Computed values

compound & symmetry & theory & remark & ΔEf [eV/atom] & observed \\
\hline
AlGa3B2P6 & Cm, monoclinic & r2SCAN & - & -0.4 & - \\
WOSe & P-6m2 & LDA & - & -1.2 & - \\
ZrAsPS6 & Pm, monoclinic & PBE & - & -0.6 & - \\
Nb4CN2 & I-4m2, tetragonal & r²SCAN+SOC & doubtful: it includes the strain energy of another functional's geometry & -1.0 & - \\
C54 TiGe2 & Fddd & r2SCAN & doubtful: it includes the strain energy of another functional's geometry & -0.4 & - \\
In3P2As & I4/mmm, tetragonal & LDA & doubtful: it includes the strain energy of another functional's geometry & 0.0 & - \\
GeSi3 & Pmn21, orthorhombic & PBEsol & - & 0.0 & - \\
tetragonal LaC2 & - & PBE+D3 & doubtful: it includes the strain energy of another functional's geometry & -0.2 & formation enthalpy = -17 kcal/mol (298 K) \\
beta-Ga2Se3 & - & PET-MAD-S 1.6+D3(BJ) (machine-learned potential) & - & -0.7 & Ga2Se3 (phase not stated): formation enthalpy = -406 kJ/mol (298 K, emf cell) \\
Ga5AsSb4 & Cm, monoclinic & PBEsol & - & -0.1 & - \\
PtZrSi & Pnma, orthorhombic & LDA & doubtful: it includes the strain energy of another functional's geometry & -1.3 & - \\
GaAlIn2Sb4 & I-42m, tetragonal & r2SCAN & doubtful: it includes the strain energy of another functional's geometry & -0.2 & - \\